When orthorhombic Ti₄Cu₂AlPt₃ (Amm2) is calculated with PBEsol, the D(E) averaged from about 0.4 eV below to about 0.4 eV above EF is 0.943 states/eV per atom and the energy relative to the composition-weighted average of Ti₂CuAl₂ and Ti₂CuPt₂ in their I4mm forms is -46.90 meV per atom.
When NbW3S3Se5 (Pm) is calculated with HSE06, the D(E) averaged from about 0.4 eV below to about 0.4 eV above EF is 0.179 states/eV per atom.
We ran r2SCAN+SOC on trigonal Sc₂Pt₃Sn (P3̄m1) and found that its D(E) averaged from about 0.4 eV below to about 0.4 eV above EF is 0.467 states/eV per atom.
When a Mn atom occupying a Co lattice site (MnCo) (site 2 of 3) in trigonal WCo₄Al (P3̄m1) (1 in 24) is calculated with PBEsol (remark: doubtful), the D(E) averaged from about 0.4 eV below to about 0.4 eV above EF is 1.296 states/eV per atom, the spin polarization P close to the Fermi level is -5.79 %, the net spin magnetic moment per cell is 3.998 μB and the highest spin moment of any atom is 0.657 μB.
When CuAg3Al3 (R3) is calculated with r2SCAN+SOC, the D(E) averaged from about 0.4 eV below to about 0.4 eV above EF is 0.279 states/eV per atom and the energy relative to the composition-weighted average of Ag₄Al₃ and Cu₄Al₃ in their R3 forms is 21.03 meV per atom.
When tetragonal ordered Zr₀.₂Ti₀.₈N (I4/m) is calculated with LDA, the D(E) averaged from about 0.4 eV below to about 0.4 eV above EF is 0.426 states/eV per atom.
When orthorhombic Hf₂TiMoN₂ (Amm2) is calculated with HISS, the D(E) averaged from about 0.4 eV below to about 0.4 eV above EF is 0.309 states/eV per atom.
We ran HSE06 on orthorhombic ZrFe₄SiGe (Cmmm) and found that its D(E) averaged from about 0.4 eV below to about 0.4 eV above EF is 0.372 states/eV per atom, its spin polarization P close to the Fermi level is -30.01 % and its highest spin moment of any atom is 3.082 μB.
We ran LDA on an Ag atom occupying a Ru lattice site (AgRu) in hexagonal Ba₃ZrRu₂O₉ (P6₃/mmc) (1 in 4) and found that its D(E) averaged from about 0.4 eV below to about 0.4 eV above EF is 0.500 states/eV per atom.
When IrO2 (P42/mnm) is calculated with HSE06, the D(E) averaged from about 0.4 eV below to about 0.4 eV above EF is 0.371 states/eV per atom.
When YAu2Al3 (P6/mmm) is calculated with HSE06, the D(E) averaged from about 0.4 eV below to about 0.4 eV above EF is 0.221 states/eV per atom.
When Ta substituting for W in WGe2 (I4/mmm) (1 in 9) is calculated with r2SCAN+D3(BJ)-ATM, the D(E) averaged from about 0.4 eV below to about 0.4 eV above EF is 0.251 states/eV per atom.
We ran HSE06 on neutral Te on the Ti site (TeTi) in orthorhombic ordered Zr₀.₅Ti₀.₅AsTe (Imm2) (30-atom cell) and found that its D(E) averaged from about 0.4 eV below to about 0.4 eV above EF is 0.210 states/eV per atom.
We ran r2SCAN on a Bi atom occupying a Ge lattice site (BiGe) in D03 Fe₃Ge (1 in 8) and found that its D(E) averaged from about 0.4 eV below to about 0.4 eV above EF is 0.783 states/eV per atom, its spin polarization P close to the Fermi level is -51.23 %, its net spin magnetic moment per cell is 58.11 μB and its highest spin moment of any atom is 2.762 μB.
We ran OFR2 on a Na atom occupying a Sr lattice site (NaSr) in rhombohedral SrZrPI (R3m) (1 in 7) (remark: doubtful: the average over energy may be far from the value at the Fermi level itself, and can even change the other way) and found that its D(E) averaged from about 0.4 eV below to about 0.4 eV above EF is 0.536 states/eV per atom.
When Ge substituting for Sb in Sr2Rh5Sb4 (Fmmm) (1 in 12) is calculated with PBEsol, the D(E) averaged from about 0.4 eV below to about 0.4 eV above EF is 0.523 states/eV per atom.
When the neutral Hf vacancy (VHf) (site 3 of 3) in orthorhombic Hf₅TaRu₆ (Immm) (24-atom cell) is calculated with PBEsol, the D(E) averaged from about 0.4 eV below to about 0.4 eV above EF is 0.286 states/eV per atom.
When a Hg atom occupying a Ga lattice site (HgGa) in rhombohedral Ni₃Zn₃Ga (R3̄m) (1 in 4) is calculated with HSE06, the D(E) averaged from about 0.4 eV below to about 0.4 eV above EF is 0.297 states/eV per atom.
We ran PBEsol on CuAl₂O₄ spinel and found that its D(E) averaged from about 0.4 eV below to about 0.4 eV above EF is 0.485 states/eV per atom, its spin polarization P close to the Fermi level is -69.99 % and its highest spin moment of any atom is 0.632 μB.
When NbAl (P4/nmm) is calculated with HSE06, the D(E) averaged from about 0.4 eV below to about 0.4 eV above EF is 0.471 states/eV per atom.
When a vanadium atom occupying a W lattice site (next to 8 W) in tetragonal NbW₃Mo₂ (P4/mmm) (1 in 12) is calculated with PBEsol, the D(E) averaged from about 0.4 eV below to about 0.4 eV above EF is 0.482 states/eV per atom.
When triclinic Co₂Sn₁₃ (P1̄) is calculated with HSE06, the D(E) averaged from about 0.4 eV below to about 0.4 eV above EF is 0.325 states/eV per atom.
We ran r2SCAN+SOC on La2InGe2 (P4/mbm) and found that its D(E) averaged from about 0.4 eV below to about 0.4 eV above EF is 0.439 states/eV per atom.
When a Cu atom occupying a Ni lattice site (Cu_Ni) in tetragonal SrVNiAs₂ (I4̄m2) (1 in 5) is calculated with PBEsol, the D(E) averaged from about 0.4 eV below to about 0.4 eV above EF is 0.538 states/eV per atom, the spin polarization P close to the Fermi level is 38.88 %, the net spin magnetic moment per cell is 5.825 μB and the highest spin moment of any atom is 1.148 μB.